Computed values

[optB88-vdW//r2SCAN+rVV10] amorphous SiO2 with 4.1×10¹⁴ OH/cm², reaction O-H* + MoO2Cl2 → O-MoO2Cl* + HCl at a full inhibitor layer of pyridine (bound by pyridine → pyridine*; 2.1 per nm²), 1.45 nm² surface unit cell (remark: not checked against measurements; one patch of a glass that a learned potential made; the slab has a lower form): ETS − E(separated reactants) = -0.24 eV, reaction barrier from the adsorbed state = 0.93 eV, ΔE_rxn (separated reactants → adsorbed products) = -0.30 eV, reaction energy between isolated reactants and isolated products = -0.15 eV
[rev-vdW-DF2//r2SCAN+rVV10] Ru (0001), bare, reaction Ru(chd)(CO)3 → Ru(chd)(CO)2* + CO* (Ru(chd)(CO)3 = tricarbonyl(1,3-cyclohexadiene)ruthenium) at a full inhibitor layer of pyridine (bound by pyridine → pyridine*; 2.5 per nm²), less one molecule per cell,, 1.57 nm² surface unit cell (remark: not checked against measurements; from a constrained structure, not a true saddle; other bonds change too): ETS − E(separated reactants) = -3.44 eV, transition-state energy difference between the inhibited and uninhibited surfaces (inhibited − uninhibited, each at its best site) = -0.01 eV